α-alumina, antimony atom occupying an aluminum lattice site (SbAl), charge -1, spin 1/2, about C3 symmetry, nucleus: Al with 6 O at 1.80 to 1.99 Å, 3.94 Å from the atom with the most spin, mean of 3 alike by PBEsol on HSE06 geometries -> ²⁷Al quadrupolar coupling constant -5.09 MHz, net spin within the atom's Voronoi cell 0.002 electrons